First-principles data

With hybrid DFT (HSE06), we obtain for MgZrMo3O12 (Pna2_1) a formation energy of -2.4 eV/atom. With DFT (r2SCAN), we obtain for rock-salt YTe (Fm-3m) a formation energy of -1.5 eV/atom.